Computed values

formula  space group  case  functional  remark  result
BiGaO3  R3c  -  G₀W₀@r2SCAN (with r2SCAN's spin-orbit coupling added)  -  calculated G0W0+SOC direct band gap 4.30 eV; calculated ΔEg (direct minus fundamental, SOC-corrected G0W0) 0.28 eV
SrMgF4  Cmc21, No. 36  -  HSE06  -  calculated Eg^dir 9.25 eV
Ni2Te3O8  C2/c, No. 15  -  r2SCAN (on a learned potential's structures, which DFT didn't relax again where its forces were small, with any size correction from that potential's own relaxations)  -  migration energy Em of Cu_i along the easiest route 0.979 eV
MgMo2O7  P21/c, No. 14  Zn at an interstitial site  r2SCAN  with the framework broken  binding energy Eb of one inserted Zn atom -0.94 eV